NbTiO4 (Cm) was studied in r2SCAN meta-GGA, where its mass density equals 4.477 g cm⁻³, its average nearest-neighbor distance equals 1.906 angstrom, its length of lattice vector a equals 12.01 angstrom, its lattice constant b equals 3.967 angstrom, its c-axis lattice parameter equals 6.632 angstrom and its lattice parameter β (conventional cell) equals 106.0 deg. Within GGA-PBE, SnGeSi2O8 (P1) is found to have a mass density of 2.982 g cm⁻³, an average nearest-neighbor distance of 1.711 angstrom, a length of lattice vector a of 5.200 angstrom, a lattice constant b of 5.244 angstrom, a c-axis lattice parameter of 8.799 angstrom and a Sn–neighbour distance averaged over the 4 closest atoms of 1.958 angstrom. Within GGA-PBEsol, the indium tantalum vanadium oxide In2TaVO8 (Amm2) is found to have a mass density of 5.761 g cm⁻³, an average nearest-neighbor distance of 1.826 angstrom, a length of lattice vector a of 6.662 angstrom, a lattice constant b of 5.887 angstrom, a c-axis lattice parameter of 8.665 angstrom and a V–neighbour distance averaged over the 4 closest atoms of 1.723 angstrom. Within GGA-PBE, Sr4SeS3 (Pm-3m) is found to have a mass density of 3.799 g cm⁻³, an average nearest-neighbor distance of 3.062 angstrom, a length of lattice vector a of 6.125 angstrom, a S–neighbour distance averaged over the 6 closest atoms of 3.062 angstrom and a Se–neighbour distance averaged over the 6 closest atoms of 3.062 angstrom.